* elementary step Al(N(CH3)2)(C5H5)* -> Al(C5H5)* + N(CH3)2* over Al-terminated NiAl(100): RPBE//rev-vdW-DF2 (remark: this method puts whole depositions too far uphill; an adsorbate's ring lies on the surface, and has nearly left its metal) energy of reaction with all species adsorbed separately -0.01 eV
* elementary step HCOOH(ad) → HCOO(ad) + H(ad) on acac-modified Ir(111) (ligand density 1.9 nm⁻²), 1.61 nm² cell, acac: acetylacetonate: rev-vdW-DF2 (remark: not checked against measurements) energy of reaction with all species adsorbed separately -0.68 eV